First-principles data

When the reaction O-SiH3* + MeOH → O-SiH2(OMe)* + H2 (co-reactant's ligand exchange; following O-H* + SiH3(NiPr2) → O-SiH3* + HNiPr2; the grafted Si is bonded to one O of the surface) on (101) face of α-cristobalite (SiO2) bearing 4.9 single silanols (≡Si–OH) per square nanometre (1.63 nm² surface cell) is calculated with transition-state theory on rev-vdW-DF2//r²SCAN+rVV10 (remark: r2SCAN+rVV10 missed its lab check on barriers; a higher saddle may lie on the way), the log10 surface reaction rate constant (s⁻¹, from the adsorbed state, 300 °C) is -0.5 and the log10 surface reaction rate constant (s⁻¹, from the adsorbed state, 400 °C) is 1.1.
When the reaction SiH2Cl2(g) → SiHCl2* + H* (dissociative adsorption) at neighbouring atoms of two dimers in one row (bare Si and bare Si) on clean silicon (001) surface with a 2×1 reconstruction (surface cell area 2.36 nm²) is calculated with transition-state theory on HSE06-D3(BJ)//r²SCAN+rVV10 (remark: r2SCAN+rVV10 missed its lab check on barriers; the path was followed in a higher electronic state), the log10 k_ads→TS (k in s⁻¹) at 800 °C is 9.8 and the log10 k_ads→TS (k in s⁻¹) at 1000 °C is 10.1.
We ran transition-state theory on HSE06-D3(BJ)//r²SCAN+rVV10 on the etch step *Ga + *PH2 + HCl(g) → *Ga-Cl + PH3(g) (HCl turning PH2 into PH3; once the site has reacted with 2 HCl) on clean GaP(110) (surface unit cell of 1.25 nm²) (remark: not checked against measurements; a lower path may exist; the products lie above the transition state; the saddle may be that of another motion) and found that its log10 k_ads→TS (s⁻¹) at 25 °C, adsorbed state as reactant is 0.2, its log10 k_ads→TS (s⁻¹) at 250 °C, adsorbed state as reactant is 5.7 and its log10 k_ads→TS (s⁻¹) at 600 °C, adsorbed state as reactant is 8.7.
When the reaction BH2* → BH* + H* (decomposition of an adsorbed fragment; the group's H moves to a surface Si atom that is three or more bonds from its site, and its B atom bonds to a surface Si atom that is two bonds from its site) at the two atoms of one dimer (Si-BH2 and Si-H) on Si0.5Ge0.5(001)-(2×1) at the Si in-plane lattice parameter (ε = −2.0%), otherwise clean (surface cell area 2.36 nm²) is calculated with transition-state theory on rev-vdW-DF2//r²SCAN+rVV10 (remark: r2SCAN+rVV10 missed its lab check on barriers; a state with two lone dangling bonds may have a lower, spin-polarized form; one random arrangement of the alloy; the surface rearranged as it relaxed), the log10(k/s⁻¹) at 400 °C is -0.7 and the log10(k/s⁻¹) at 600 °C is 2.6.
When the reaction B(C2H5)3(g) + H* → B(C2H5)2* + C2H6(g) (exchange with a surface group; the molecule's C atom bonds to the surface group's H atom, and the rest of the molecule stays on the surface) at a surface Ga atom on GaN(0001) with adsorbed H (0.75 ML H coverage, 1.05 nm² surface cell) is calculated with transition-state theory on r²SCAN+rVV10 (remark: not checked against measurements; a lower path may exist), the log10 k_ads→TS (k in s⁻¹) at 700 °C is 3.7, the log10 k_ads→TS (k in s⁻¹) at 900 °C is 5.2 and the log10 k_ads→TS (k in s⁻¹) at 1100 °C is 6.3.
When the reaction H* + H* → H2(g) (recombinative desorption) at two bonded surface atoms (Al-H and As-H) on otherwise clean GaAs(110) surface (surface cell area 1.35 nm²) is calculated with transition-state theory on RPBE//r²SCAN+rVV10 (remark: r2SCAN+rVV10 missed its lab check on barriers; a higher saddle may lie on the way), the log10(k/s⁻¹) at 400 °C is 5.0, the log10(k/s⁻¹) at 550 °C is 6.5 and the log10(k/s⁻¹) at 700 °C is 7.5.
We ran transition-state theory on HSE06-D3(BJ)//r²SCAN+rVV10 on the reaction O-H* + Sn(OMe)4 → O-Sn(OMe)3* + MeOH (first ligand exchange) on hydroxylated β-Ga2O3 substrate, (010) face, OH site density 5.8 nm^-2 (terminal) and 5.8 nm^-2 (bridging) (surface cell area 1.37 nm²) (remark: r2SCAN+rVV10 missed its lab check on barriers; a higher saddle may lie on the way; other bonds change too; the products lie above the transition state) and found that its log10 k_ads→TS (k in s⁻¹) at 100 °C is -5.0, its log10 k_ads→TS (k in s⁻¹) at 200 °C is -1.1, its log10 k_ads→TS (k in s⁻¹) at 300 °C is 1.4 and its log10 k_ads→TS (k in s⁻¹) at 400 °C is 3.2.
We ran transition-state theory on ωB97M-V//r²SCAN+rVV10 on the ligand transfer O* + SiF4 → O-SiF3* + F*, which hands F to a top Hf atom (originally bonded to 6 O) on adsorbate-free m-HfO2(-111) (surface unit cell of 1.31 nm²) (remark: not checked against measurements; a higher saddle may lie on the way; the saddle covers only a later part of the step) and found that its log10 k_ads→TS (s⁻¹) at 150 °C, adsorbed state as reactant is 11.6, its log10 k_ads→TS (s⁻¹) at 250 °C, adsorbed state as reactant is 11.9 and its log10 k_ads→TS (s⁻¹) at 350 °C, adsorbed state as reactant is 12.1.
When the reaction N-H* + AlH3(NMe3) → N-AlH2(NMe3)* + H2 (first ligand exchange) on β-Si3N4(0001) with 6.0 NH2 and 6.0 NH per nm² (1.50 nm² cell) is calculated with transition-state theory on HSE06-D3(BJ)//r²SCAN+rVV10 with a CCSD(T) cluster correction (remark: r2SCAN+rVV10 missed its lab check on barriers), the log10 surface reaction rate constant (s⁻¹, from the adsorbed state, 100 °C) is -2.4, the log10 surface reaction rate constant (s⁻¹, from the adsorbed state, 200 °C) is 0.8, the log10 surface reaction rate constant (s⁻¹, from the adsorbed state, 300 °C) is 2.9 and the log10 surface reaction rate constant (s⁻¹, from the adsorbed state, 400 °C) is 4.4.
When the reaction Cl* + H* → HCl(g) (recombinative desorption) at facing atoms of two dimer rows (Ge-Cl and Sn-H) on (001)-(2×1) surface of Ge, clean away from the reaction site (surface cell area 2.56 nm²) is calculated with transition-state theory on RPBE//r²SCAN+rVV10 (remark: r2SCAN+rVV10 missed its lab check on barriers), the log10(k/s⁻¹) at 300 °C is 5.6, the log10(k/s⁻¹) at 400 °C is 6.7 and the log10(k/s⁻¹) at 500 °C is 7.5.
When the reaction AsH2C(CH3)3(g) + CH3* → AsHC(CH3)3* + CH4(g) (exchange with a surface group; the molecule's H atom bonds to the surface group's C atom, and the rest of the molecule stays on the surface) at a surface Ga atom on otherwise clean GaAs(110) (a neighbouring As bears H, 1.35 nm² cell) is calculated with transition-state theory on rev-vdW-DF2//r²SCAN+rVV10 (remark: not checked against measurements), the log10 k_ads→TS (k in s⁻¹) at 400 °C is 4.1, the log10 k_ads→TS (k in s⁻¹) at 550 °C is 5.6 and the log10 k_ads→TS (k in s⁻¹) at 700 °C is 6.7.
We ran transition-state theory on r²SCAN+rVV10 on the reaction BCl3(g) → BCl2* + Cl* (dissociative adsorption; BCl2 goes to the Ge rest atom and Cl to the Ge adatom) at an adatom and the nearest rest atom (bare Ge and bare Ge) on clean Ge(111)-(2×2) with adatoms (surface cell area 1.66 nm²) (remark: this method missed its lab check on barriers) and found that its log10 k_ads→TS (k in s⁻¹) at 300 °C is 9.2, its log10 k_ads→TS (k in s⁻¹) at 400 °C is 9.8 and its log10 k_ads→TS (k in s⁻¹) at 500 °C is 10.2.
We ran transition-state theory on r²SCAN+rVV10 on the reaction Se (adatom) + Si (top layer) → Se (top layer) + Si (adatom) (an adatom's exchange into the top layer) on clean Si0.5Ge0.5(001)-(2×1), coherently strained to the Si lattice constant (−2.0%) (surface cell area 2.36 nm²) (remark: not checked against measurements; one random arrangement of the alloy) and found that its log10(k/s⁻¹) at 400 °C is 0.0, its log10(k/s⁻¹) at 600 °C is 3.0, its log10(k/s⁻¹) at 800 °C is 4.9 and its log10(k/s⁻¹) at 1000 °C is 6.2.
We ran transition-state theory on rev-vdW-DF2//r²SCAN+rVV10 on the etch step *RuCl + *Cl → RuCl2(g) (the Ru is an adatom, and takes Cl from the terrace) on RuAl(110) with 4.0 Cl per square nanometre adsorbed on its terrace (surface unit cell of 1.00 nm²) (remark: not checked against measurements; its electronic state is in doubt; r2SCAN+rVV10's magnetism here may be an artefact; the products lie above the transition state) and found that its log10(k/s⁻¹) for barrier crossing at 25 °C is -0.1, its log10(k/s⁻¹) for barrier crossing at 250 °C is 5.7 and its log10(k/s⁻¹) for barrier crossing at 600 °C is 8.8.
We ran transition-state theory on r²SCAN+rVV10 on the reaction In(CH3)2* → InCH3* + CH3* (decomposition of an adsorbed fragment; the group's CH3 moves to a surface In atom that is three or more bonds from its site, and its In atom bonds to a surface In atom that is bonded to its site) at two bonded surface atoms (In-CH3 and As-In(CH3)2) on otherwise clean InAs(110) surface (surface cell area 1.57 nm²) (remark: this method missed its lab check on barriers) and found that its log10(k/s⁻¹) at 400 °C is 7.5, its log10(k/s⁻¹) at 550 °C is 8.3 and its log10(k/s⁻¹) at 700 °C is 8.9.
When the reaction CH3* + H* → CH4(g) (recombinative desorption) at two bonded surface atoms (In-CH3 and Sb-H) on otherwise clean InSb(110) surface (surface cell area 1.80 nm²) is calculated with transition-state theory on rev-vdW-DF2//r²SCAN+rVV10 (remark: r2SCAN+rVV10 missed its lab check on barriers), the log10(k/s⁻¹) at 300 °C is 2.3, the log10(k/s⁻¹) at 400 °C is 3.8 and the log10(k/s⁻¹) at 500 °C is 5.0.